Calculations on Cs2BaSrCl6 (space group P4/m) with BEEF-vdW (remark: doubtful) yield a hole conductivity effective mass (directional harmonic mean) of 3.191 mₑ.

With LAK, we obtain for In2AlPSb2 (space group Cm) a hole conductivity effective mass (directional harmonic mean) of 0.163 mₑ.

Calculations on LiCu2SbS4 (space group I-42m) with HSEsol yield a hole conductivity effective mass (directional harmonic mean) of 0.433 mₑ.

With hybrid DFT (HSE06), we obtain for AlIn2B2As5 (space group Cm) a hole conductivity effective mass (directional harmonic mean) of 0.162 mₑ and an excess enthalpy over a mechanical mixture of Imm2 Al3B2As5 and Imm2 In3B2As5 of 0.871 meV atom⁻¹.

With TM, we obtain for Sr2AgAuO4 (space group C2/m) a hole conductivity effective mass (directional harmonic mean) of 0.629 mₑ and an excess enthalpy over a mechanical mixture of C2/m SrAuO2 and C2/m SrAgO2 of 23.43 meV atom⁻¹.

With AM05, we obtain for ordered In0.5Al0.25Ga0.25Se (space group C2) (remark: doubtful: it relaxed to a cell whose proportions differ from the given one's by over 8%) a hole conductivity effective mass (directional harmonic mean) of 0.912 mₑ.

Calculations on Mg2V2O7 (space group C2/m) with EV93 yield a hole conductivity effective mass (directional harmonic mean) of 2.439 mₑ.

With DFT (PBEsol), we obtain for HgGa4P4S (space group R3m) a hole conductivity effective mass (directional harmonic mean) of 0.206 mₑ, a Hill shear modulus of 43.98 GPa, an E_VRH of 111.5 GPa, a second-order elastic constant C11 of 142.4 GPa and a second-order elastic constant C12 of 46.56 GPa.

Calculations on Na3Sr2CaAsSb2 (space group Amm2) with PBEsol+D3(BJ) yield a hole conductivity effective mass (directional harmonic mean) of 0.233 mₑ and an excess enthalpy over a mechanical mixture of P-62m Na3Sr3AsSb2 and P-62m Na3Ca3AsSb2 of 0.853 meV atom⁻¹.

Calculations on Ag2CdZrO4 (space group I-4) with optB86b-vdW (remark: doubtful: the gap is so narrow that the bands may be inverted) yield a hole conductivity effective mass (directional harmonic mean) of 2.267 mₑ.

With DFT (r2SCAN), we obtain for GaAsSSe3 (space group P1) (remark: doubtful) a hole conductivity effective mass (directional harmonic mean) of 0.824 mₑ.

With TM, we obtain for Sr4Sb2O (space group I4mm) (remark: doubtful) a hole conductivity effective mass (directional harmonic mean) of 0.298 mₑ.

With DFT (r2SCAN), we obtain for ordered In0.2Al0.8Sb0.6As0.4 (space group R3m) a hole conductivity effective mass (directional harmonic mean) of 0.209 mₑ.

With DFT (PBEsol), we obtain for Sr3SbBr3 (space group Pm-3m) a hole conductivity effective mass (directional harmonic mean) of 0.299 mₑ, a Hill shear modulus of 17.45 GPa, an E_VRH of 43.51 GPa, a second-order elastic constant C11 of 71.55 GPa and a second-order elastic constant C12 of 7.13 GPa.

With DFT (r2SCAN), we obtain for Sr2AgAs (space group R-3m) a hole conductivity effective mass (directional harmonic mean) of 1.459 mₑ.

With DFT (PBEsol), we obtain for Li3BiSe3S (space group Cm) a hole conductivity effective mass (directional harmonic mean) of 0.678 mₑ, a Hill shear modulus of 7.34 GPa, an E_VRH of 20.05 GPa, a ν_H of 0.365 and an aggregate compressional wave velocity V_P of 2.846 km/s.

With DFT (PBEsol), we obtain for HfSn2C3 (space group P3m1) a hole conductivity effective mass (directional harmonic mean) of 0.491 mₑ, a Hill shear modulus of 64.56 GPa, an E_VRH of 168.2 GPa, a second-order elastic constant C11 of 258.4 GPa and a second-order elastic constant C12 of 95.84 GPa.

With mBJ, we obtain for BaMgPH (space group P63mc) a hole conductivity effective mass (directional harmonic mean) of 0.754 mₑ.

With DFT (r2SCAN), we obtain for LiCdP (space group R-3m) (remark: doubtful: two programs disagree under PBEsol) a hole conductivity effective mass (directional harmonic mean) of 0.264 mₑ.

With DFT (PBEsol), we obtain for KC2S2 (space group I4/mmm) a hole conductivity effective mass (directional harmonic mean) of 1.020 mₑ, a Hill shear modulus of 5.74 GPa, an E_VRH of 14.55 GPa, a ν_H of 0.267 and an aggregate compressional wave velocity V_P of 3.206 km/s.

With DFT (PBEsol), we obtain for Cu2CdSiSe3Te (space group Cm) a hole conductivity effective mass (directional harmonic mean) of 0.158 mₑ, a Hill shear modulus of 24.62 GPa, an E_VRH of 65.64 GPa, a ν_H of 0.333 and an aggregate compressional wave velocity V_P of 4.170 km/s.

Calculations on CaGa2O4 (space group P21/m) with DFT (LDA) (remark: doubtful) yield a hole conductivity effective mass (directional harmonic mean) of 1.478 mₑ.

Calculations on HgTl2SnI4 (space group C2/m) with DFT (r2SCAN) yield a hole conductivity effective mass (directional harmonic mean) of 0.579 mₑ.

With DFT (PBEsol), we obtain for YMoN3 (space group Ama2) a hole conductivity effective mass (directional harmonic mean) of 0.829 mₑ, a Hill shear modulus of 62.15 GPa, an E_VRH of 161.7 GPa, a ν_H of 0.301 and an aggregate compressional wave velocity V_P of 6.449 km/s.

Calculations on CaZn4Se5 (space group I-4m2) with DFT (r2SCAN) yield a hole conductivity effective mass (directional harmonic mean) of 0.744 mₑ.

With DFT (PBEsol), we obtain for CaSn3O4 (space group P-62c) a hole conductivity effective mass (directional harmonic mean) of 1.004 mₑ.

With DFT (PBEsol), we obtain for Ca4TeSe3 (space group R-3m) a hole conductivity effective mass (directional harmonic mean) of 0.426 mₑ, a Hill shear modulus of 32.09 GPa, an E_VRH of 78.95 GPa, a second-order elastic constant C11 of 88.91 GPa and a second-order elastic constant C12 of 24.94 GPa.

Calculations on ordered Mg0.5Zn0.5Se (space group Pmc21) with DFT (r2SCAN) yield a hole conductivity effective mass (directional harmonic mean) of 0.457 mₑ.

With DFT (PBEsol), we obtain for Be4CdS5 (space group I-4m2) a hole conductivity effective mass (directional harmonic mean) of 0.607 mₑ, a Hill shear modulus of 47.51 GPa, an E_VRH of 120.9 GPa, a second-order elastic constant C11 of 161.1 GPa and a second-order elastic constant C12 of 32.21 GPa.

Calculations on K2MgPbTe4 (space group I-42m) with DFT (r2SCAN) yield a hole conductivity effective mass (directional harmonic mean) of 0.648 mₑ.

Calculations on ordered Mg0.25Hg0.5Zn0.25Se (space group R3m) with DFT (r2SCAN) yield a hole conductivity effective mass (directional harmonic mean) of 0.143 mₑ.

Calculations on ordered LiTa0.5Nb0.5O3 (space group P1) with r2SCAN+D3(BJ) (remark: doubtful) yield a hole conductivity effective mass (directional harmonic mean) of 1.582 mₑ.